Computed values

Q: What does HSE06-D3(BJ)//r²SCAN+rVV10 give for (cyclopentadienyl)tris(dimethylamido)hafnium adsorbed on a full inhibitor layer of pivalic acid (bound by tBuCOOH + OH* → C5H9O2* + H2O; 2.8 per nm²) on amorphous SiO₂ surface bearing 4.1 OH groups per nm² (supercell area of 1.45 nm²) (remark: not checked against measurements; one patch of a glass that a learned potential made; the slab has a lower form)?
A: The molecular adsorption energy (negative if bound) is -0.95 eV.

Q: What does r²SCAN+rVV10 give for benzenethiol adsorbed on amorphous Si3N4 with 4.3 NH2 and 4.3 NH per nm² (1.16 nm² cell) (remark: not checked against measurements; one patch of a glass that a learned potential made; the slab has a lower form)?
A: The molecular adsorption energy (negative if bound) is -0.82 eV.

Task: estimate the rev-vdW-DF2//r²SCAN+rVV10 result for ethanethiol adsorbed on Mo (110), bare (supercell area of 1.12 nm²) (remark: this method missed its lab check on desorption).
Answer: molecular adsorption energy (negative if bound) -1.73 eV

Q: What does r²SCAN+rVV10 give for MoCl5 adsorbed on a full inhibitor layer of 3-hexyne (bound by hexyne + H* → C6H11*; 2.7 per nm²), less one molecule per cell, on amorphous MoO₃ slab with a surface OH density of 4.1 per nm², modeling the native oxide on molybdenum (supercell area of 1.46 nm²) (remark: not checked against measurements; one patch of a glass that a learned potential made)?
A: The molecular adsorption energy (negative if bound) is -0.91 eV.

Q: What does rev-vdW-DF2//r²SCAN+rVV10 give for tetrakis(tert-butoxo)hafnium adsorbed on a full inhibitor layer of butylphosphonic acid (bound by BuPO3H2 → PC4H10O3* + ½ H2; 5.4 per nm²) on Cu (111), bare (supercell area of 1.48 nm²) (remark: not checked against measurements)?
A: The molecular adsorption energy (negative if bound) is -0.52 eV.

Task: estimate the RPBE//r²SCAN+rVV10 result for pivalic acid adsorbed on clean (100)-oriented TiN surface (supercell area of 1.16 nm²) (remark: not checked against measurements).
Answer: molecular adsorption energy (negative if bound) -0.17 eV

Task: estimate the optB88-vdW//r²SCAN+rVV10 result for MoCl5 adsorbed on a full inhibitor layer of HCOOH (bound by HCOOH → CHO2* + ½ H2; 7.4 per nm²), less one molecule per cell, on W (110), bare (supercell area of 1.48 nm²) (remark: not checked against measurements).
Answer: molecular adsorption energy (negative if bound) -1.98 eV

Task: estimate the ωB97M-V//r²SCAN+rVV10 result for HfI4 adsorbed on a full inhibitor layer of bis(dimethylamino)dimethylsilane (bound by SiMe2(NMe2)2 + H* → SiC4H12N* + C2H7N; 1.7 per nm²), less one molecule per cell, on amorphous HfO2 with 6.7 OH per nm² (1.19 nm² cell) (remark: not checked against measurements; one patch of a glass that a learned potential made).
Answer: molecular adsorption energy (negative if bound) -1.57 eV

Q: What does ωB97M-V//r²SCAN+rVV10 give for MoO2Cl2 adsorbed on a full inhibitor layer of (dimethylamino)trimethylsilane (bound by SiMe3(NMe2) + H* → SiC3H9* + C2H7N; 3.4 per nm²), less one molecule per cell, on amorphous TiO₂ surface bearing 4.1 OH groups per nm² (supercell area of 1.46 nm²) (remark: not checked against measurements; one patch of a glass that a learned potential made)?
A: The molecular adsorption energy (negative if bound) is -0.91 eV.

Task: estimate the HSE06-D3(BJ)//r²SCAN+rVV10 result for Mo(CO)6 adsorbed on a full inhibitor layer of iodoethane (bound by EtI + H* → C2H5* + HI; 4.5 per nm²), less one molecule per cell, on amorphous Al₂O₃ surface bearing 7.2 OH groups per nm² (supercell area of 1.11 nm²) (remark: not checked against measurements; one patch of a glass that a learned potential made; the slab has a lower form).
Answer: molecular adsorption energy (negative if bound) -0.61 eV

Task: estimate the r²SCAN+rVV10 result for tetrakis(ethylmethylamido)hafnium adsorbed on a full inhibitor layer of acetic acid (bound by AcOH → C2H3O2* + ½ H2; 7.6 per nm²) on bare Ru(0001) (1.57 nm² cell) (remark: not checked against measurements; the inhibitors move aside, over an unknown barrier).
Answer: molecular adsorption energy (negative if bound) -0.72 eV

Q: What does optB88-vdW//r²SCAN+rVV10 give for tricarbonyl(trimethylenemethane)ruthenium adsorbed on a full inhibitor layer of butylphosphonic acid (bound by BuPO3H2 + OH* → PC4H10O3* + H2O; 5.6 per nm²) on Cu₂O(100) with bridging OH at an areal density of 5.6/nm², standing in for copper's native oxide (supercell area of 1.43 nm²) (remark: not checked against measurements)?
A: The molecular adsorption energy (negative if bound) is -0.49 eV.

Q: What does rev-vdW-DF2//r²SCAN+rVV10 give for H2 adsorbed on AlN(0001), with NH2 on three in four of the top Al atoms and NH3 on the rest, carrying the product of N-H* + MoF6 → N-MoF5* + HF (1.00 nm² cell) (remark: not checked against measurements; the polar slab has an unscreened field; the precursor's own reaction is doubtful; the reference surface relaxed to a lower form)?
A: The molecular adsorption energy (negative if bound) is -0.09 eV.

Task: estimate the HSE06-D3(BJ)//r²SCAN+rVV10 result for SiHCl3 adsorbed on 2×1-reconstructed Si(100) with both atoms of each dimer terminated by one Cl apiece (supercell area of 1.18 nm²) (remark: not checked against measurements).
Answer: molecular adsorption energy (negative if bound) -0.33 eV